formula	case	functional	remark	result
gaseous Ni(CO)3(PMe3)⁺	doublet, cation of: tricarbonyl(trimethylphosphine)nickel	ωB97X-D3(BJ)	-	Ni partial atomic charge (Hirshfeld) 0.07 e; Hirshfeld charge on each CO ligand 0.15 e; Hirshfeld charge on the trimethylphosphine ligand 0.47 e; unpaired spin population on nickel from Hirshfeld analysis 0.84; Hirshfeld spin density on each carbonyl ligand 0.02; Hirshfeld α − β electron population of the P(CH₃)₃ ligand 0.09
gaseous Ni(OMe)⁻	triplet, anion of: methoxonickel	ωB97X-D3(BJ)	a ground state's spin is unsure	Ni partial atomic charge (Hirshfeld) -0.48 e; total Hirshfeld charge of the OCH₃ ligand -0.52 e; unpaired spin population on nickel from Hirshfeld analysis 1.89; methoxido ligand spin population from Hirshfeld analysis 0.11